Calculated properties

Within r2SCAN+rVV10, monoclinic NaSbS₂ is found to have a hole mass in the heaviest direction of 0.84 mₑ, a holes' distance to the next band at their edge of 0.90 eV, an electrons' least distance to the next band, among the states near their edge of 0.00 eV, a holes' least distance to the next band, among the states near their edge of 0.82 eV and a greatest mass of either carrier in any direction of 4.06 mₑ.

Within r2SCAN, wulfenite (PbMoO₄) in I4₁/a is found to have a hole mass in the heaviest direction of 3.64 mₑ, a holes' distance to the next band at their edge of 0.61 eV, an electrons' least distance to the next band, among the states near their edge of 0.44 eV and a holes' least distance to the next band, among the states near their edge of 0.20 eV.